DFT results

formula & space group & method & result \\
\hline
NbVO₄ & I4₁/a & r2SCAN+U & main component V_zz of the EFG tensor at Nb 11.2 ×10²¹ V/m²; η_Q(Nb) 0.00; magnitude of the Nb quadrupole coupling constant 86.8 MHz; highest NQR transition frequency for Nb 14.5 MHz; main component V_zz of the EFG tensor at V 3.52 ×10²¹ V/m²; η_Q(V) 0.00 \\
La₂YRh₄Ge₃ & P4̄m2 & r2SCAN meta-GGA & main component V_zz of the EFG tensor at La 7.02 ×10²¹ V/m²; η_Q(La) 0.63; magnitude of the La quadrupole coupling constant 35.0 MHz; highest NQR transition frequency for La 7.18 MHz; main component V_zz of the EFG tensor at Y 8.89 ×10²¹ V/m²; η_Q(Y) 0.00 \\
Tl₃Pb₂PaS₆ & C2/m & r2SCAN+rVV10 & main component V_zz of the EFG tensor at Pb -2.22 ×10²¹ V/m²; η_Q(Pb) 0.30; main component V_zz of the EFG tensor at Pa 4.95 ×10²¹ V/m²; η_Q(Pa) 0.91 \\
NbIr2Zn & I4/mmm & r2SCAN meta-GGA & main component V_zz of the EFG tensor at Nb -1.92 ×10²¹ V/m²; η_Q(Nb) 0.00; magnitude of the Nb quadrupole coupling constant 14.8 MHz; highest NQR transition frequency for Nb 2.47 MHz; main component V_zz of the EFG tensor at Zn 0.05 ×10²¹ V/m²; η_Q(Zn) 0.00 \\
CsKCaBr4 & I4mm & r2SCAN+rVV10 & main component V_zz of the EFG tensor at Cs -3.74 ×10²¹ V/m²; η_Q(Cs) 0.00; magnitude of the Cs quadrupole coupling constant 0.310 MHz; highest NQR transition frequency for Cs 0.066 MHz; main component V_zz of the EFG tensor at K -0.67 ×10²¹ V/m²; η_Q(K) 0.00 \\
Rb4LiMn3Br12 & Im-3m & r2SCAN+U+rVV10 & main component V_zz of the EFG tensor at Rb -0.60 ×10²¹ V/m²; η_Q(Rb) 0.00; magnitude of the Rb quadrupole coupling constant 1.93 MHz; highest NQR transition frequency for Rb 0.963 MHz; main component V_zz of the EFG tensor at Li 0.00 ×10²¹ V/m²; main component V_zz of the EFG tensor at Mn -2.69 ×10²¹ V/m² \\
Sc₂Ni₃Si₂ & Pbam & r2SCAN meta-GGA & main component V_zz of the EFG tensor at Sc 2.09 ×10²¹ V/m²; η_Q(Sc) 0.83; magnitude of the Sc quadrupole coupling constant 11.1 MHz; highest NQR transition frequency for Sc 2.21 MHz; main component V_zz of the EFG tensor at Si -2.02 ×10²¹ V/m²; η_Q(Si) 0.70 \\
FrKS & P4/nmm & r2SCAN+rVV10 & main component V_zz of the EFG tensor at Fr 6.17 ×10²¹ V/m²; η_Q(Fr) 0.00; main component V_zz of the EFG tensor at K -0.40 ×10²¹ V/m²; η_Q(K) 0.00; magnitude of the K quadrupole coupling constant 0.589 MHz; highest NQR transition frequency for K 0.295 MHz \\